{"compound": "Mg3Ir2Ag", "space_group": "P4/mmm", "method": "DFT (PBEsol)", "density of states within about 0.2 eV of the Fermi level [states/eV per atom]": 0.337, "shear modulus (Hill average) [GPa]": 57.41, "Young's modulus (Hill average) [GPa]": 148.2, "elastic constant C11 [GPa]": 164.4, "elastic constant C12 [GPa]": 106.2, "elastic constant C13 [GPa]": 88.80}
{"compound": "Mo₅V₃", "space_group": "P4/mmm", "system": "at 16 GPa", "method": "optB88-vdW", "remark": "doubtful: the average over energy may be far from the value at the Fermi level itself, and can even change the other way", "density of states within about 0.2 eV of the Fermi level [states/eV per atom]": 0.543}
{"compound": "CdNiOS", "space_group": "P4/nmm", "method": "PBEsol+SOC", "computed band gap [eV]": 0.00}
{"compound": "FH₂Li₃", "space_group": "Immm", "method": "HSE06 hybrid DFT", "bulk modulus [GPa]": 47}
{"compound": "Cd3Mn3Se4Te2", "space_group": "P3m1", "method": "r²SCAN+rVV10", "remark": "not the ground state", "net moment [μB per atom]": 1.25}
{"compound": "GeMg₄O₈Si", "space_group": "I4̄", "method": "r²SCAN+D3(BJ)-ATM", "highest zone-centre vibration of the computed cell [cm⁻¹]": 914.0, "energy of mixing from Mg2SiO4 and Mg2GeO4 in the I-42d structure [meV/atom]": 5.831}
{"compound": "NbRuV", "space_group": "I4mm", "method": "PET-MAD-S 1.6 (machine-learned potential)", "lowest optical phonon at the zone centre (negative if imaginary) [cm⁻¹]": 169.1}
{"compound": "MgSSeTe₂Zn₃", "space_group": "Pm", "method": "PET-OMat-S (machine-learned potential)", "lowest optical phonon at the zone centre (negative if imaginary) [cm⁻¹]": 34.97}